Calculated properties

- silicon nitride wet-etch step in which aqueous HF with H<sub>3</sub>PO<sub>4</sub> breaks the Si-N bond of the model cluster SiF<sub>3</sub>-N(SiH<sub>3</sub>)<sub>2</sub>, 3 further explicit waters, etchant at 1 mol/L, its parts already together, associative path: B3LYP-D4/C-PCM (remark: this method missed its lab check; another of the molecules may react from a side branch more easily; ωB97M-V's Si-N barriers are far below those from measured etch rates) ΔG(lower → upper point) at T = 25 °C using the barrier-determining pair from ωB97M-V 37.1 kJ/mol
- amorphous phase of In-Ga-Zn-O with 1:1:4 cation stoichiometry, Ga atom (bonded to 4 O at 1.82 to 1.91 Å), defect-free, quenched sample 6: HSE06 on r²SCAN geometries (remark: such values missed their lab check; a learned potential made the glass) ⁷¹Ga quadrupolar coupling constant C_Q 15.3 MHz